DFT results

crystal	symmetry	system	method	remark	result
Sr2Mn2Sb2O	P6_3/mmc	-	HSE06	-	calculated least direct gap 1.75 eV
Pb2Cu(PO4)2	C2/m	-	r2SCAN+U	-	volume 14.7 Å³/atom
Sr2TeF2	I4/mmm	(001) facet	r2SCAN	-	surface energy 0.66 J/m2
pyrochlore Dy2V2O7	-	-	r2SCAN	only rough, in a semimetal	ratio of the second-greatest to the greatest of the three principal plasma energies 1
Cu2MgSiSe3S	Cm	-	AMSET without the carriers' screening of phonons (r2SCAN's bands fitted to HSE06's, with spin-orbit coupling)	-	share of polar phonons in the pure crystal's scattering of electrons at 600 K 94 %; ratio of the best axis's peak power factor with electrons at 600 K by AMSET to the worst axis's at that doping 1.2; peak power factor with electrons at 600 K by AMSET along the best axis 6.0 μW/(cm K²); conductivity with 10¹⁹ electrons per cm³ at 600 K by AMSET 144 S/cm; mobility with 10¹⁹ electrons per cm³ at 600 K by AMSET 90 cm²/(V s)
double perovskite La2CoIrO6	-	-	r2SCAN	-	largest atomic moment 2.61 μB; size of the spin polarisation at Fermi level 100 %; lead of parallel spins over the best other order 6 meV per magnetic atom
InZr2S4	P2/m	-	r2SCAN	-	density 3.92 g/cm³; energy above competing phases 21 meV/atom; cohesive energy 5.17 eV/atom; states at Fermi level 0.36 per eV per atom
KAg3Zn2	Cmcm	-	r2SCAN, with independent particles	-	film's extinction coefficient k at 193 nm 1.20; film's refractive index n at 193 nm 0.86
Na5Ca3Sb2O10	P1	-	r2SCAN+U	without LO-TO splitting	highest zone-center phonon frequency 607 cm-1
Sm3AuO6	P-1	-	DD-r2SCANH	4f levels left out	excess of the least direct gap over the band gap by DD-r2SCANH 0.00 eV
Hf2Ge	I4/mcm	-	r2SCAN	-	phonon-limited resistivity at 300 K along the best direction in r2SCAN 13.51 μΩ cm
YNiSi3	Cmmm	-	r2SCAN, harmonic	-	lowest optical phonon at Γ (negative if imaginary) by r2SCAN 73 cm⁻¹; highest phonon at Γ without the LO shift by r2SCAN 481 cm⁻¹; lowest phonon among the waves that double the cell (negative if imaginary) by r2SCAN 62 cm⁻¹; most imaginary phonon (negative, or 0 if there is none) by r2SCAN 0 cm⁻¹; top of the phonon spectrum by r2SCAN 481 cm⁻¹; mean phonon frequency by r2SCAN 251 cm⁻¹